Simulation summary

PBEsol run on W diffusion along the (21-31) twin boundary in hcp Ru (remark: the same calculation in r2SCAN missed its lab check) finished: ΔE_sub of W relative to the most stable W state there = 0.00 eV, energy of the W–vacancy complex on Ru sites above the most stable W configuration there = 1.45 eV, W interstitial(cy) energy relative to the W ground-state configuration there = 1.70 eV